SrCaAl2Si2O8F2 (#5), -2.25% biaxial strain in the (010) plane; DFT (PBEsol); min. optical phonon freq. at Γ (imag. as negative) 66.91 cm⁻¹; mean electronic dielectric constant ε∞ 3.003; long-wavelength index of refraction (isotropic average) 1.733
calcium tin telluride Ca2SnTe3 (#71), +2% uniaxial strain along [010], other dimensions held; DFT (r2SCAN); min. optical phonon freq. at Γ (imag. as negative) -45.63 cm⁻¹; mean electronic dielectric constant ε∞ 10.32; long-wavelength index of refraction (isotropic average) 3.213